Simulation summary

surface step MoHO$_{2}$F* + H* → MoO$_{2}$F* + H$_{2}$* on the (110) face of molybdenum; RPBE//rev-vdW-DF2 (remark: only an estimate, as no saddle converged); activation barrier from the separately adsorbed reactants 1.64 eV
reaction of RuH* with H* forming Ru* and H$_{2}$* on Ru(0001); r2SCAN+rVV10//rev-vdW-DF2 (remark: the same calculation in rev-vdW-DF2 missed its lab check); activation barrier from the separately adsorbed reactants 0.65 eV